Compound & Space group & Method & Onset of direct absorption at 1 per μm [eV] & Calculated onset above band gap [eV] & Onset of direct absorption at 10 per μm [eV] & Direct absorption at 589 nm [per μm] & Efficiency of an ideal solar cell 0.5 μm thick by direct absorption [%] \\
\hline
monoclinic CN$_{2}$Rb$_{2}$ & C2/m & r²SCAN shifted to the HSE06 gap & 4.76 & 0.59 & 5.35 & 0.00 & 0.0 \\